monoclinic B6P5Sb in Cm, monoclinic by PET-OMAD-S (machine-learned potential) => elastic Debye temperature 780.9 K
La4In5O13 in Pbam by DFT-r2SCAN => elastic Debye temperature 388.1 K